Computed values

[RPBE] Ni segregant at the Σ3 (111)[1-10] STGB in bcc Mo, 0.69 nm² per solute atom (remark: only its sign in r2SCAN was checked against measurements): ΔW_sep per solute atom (Rice-Wang), as-cleaved solute site, negative for embrittlement = 0.21 eV
[PBEsol] F at the Σ3 (112)[1-10] symmetric tilt grain boundary in fcc Cu, one solute atom per 0.63 nm² (remark: only its sign in r2SCAN was checked against measurements): ΔW_sep per solute atom (Rice-Wang), solute at the most stable site of either fracture surface, negative for embrittlement = -2.46 eV